Calculated properties

Task: estimate the B2GP-PLYP-D3(BJ)//ωB97X-D3(BJ) result for the gas-phase ion-pair formation e⁻ + PdH(acac) → Pd(acac)⁺ + H⁻ + e⁻ (acac: acetylacetonato) (remark: not checked against measurements).
Answer: thermochemical threshold energy at 0 K 9.23 eV

Q: What does DD-PBE0 on HSE06 geometries give for the Si_Ga–V_Ga center in alpha-GaN (charge +1, spin 3/2, about C1 symmetry, nucleus: Ga with 4 N at 1.93 to 1.94 Å, 3.89 Å from the atom with the most spin, mean of 2 alike) (remark: a state with opposed spins is lower; the ground state is unsure)?
A: The quadrupole coupling eQVzz/h of ⁶⁹Ga is 10.9 MHz and the net spin on the atom (in its Voronoi cell) is -0.004 electrons.

Q: What does DFT-HSE06 give for the C_N–V_N center in beta-N4Si3 (charge -1, spin 1/2, on the N site with 3 Si at a mean 1.73 Å and the N site with 3 Si at a mean 1.74 Å, about Cs symmetry, nucleus: Si with 2 N at 1.77 Å and 1 C at 1.78 Å, 3.0 Å from the atom with the most spin)?
A: The net spin on the atom (in its Voronoi cell) is 0.128 electrons, the net s spin on the atom (in its PAW sphere) is 0.027 electrons, the net p spin on the atom (in its PAW sphere) is 0.036 electrons and the net d spin on the atom (in its PAW sphere) is 0.008 electrons.

Task: estimate the ωB97M-V//ωB97X-D3(BJ) result for gaseous MoClI (name: chloroiodomolybdenum).
Answer: Mo 4d share of the extra electron's orbital in the relaxed anion 73 %, I 5p share of the extra electron's orbital in the relaxed anion 15 %, Cl 3p share of the extra electron's orbital in the relaxed anion 10 % and root-mean-square radius of the extra electron's orbital in the relaxed anion 1.8 Å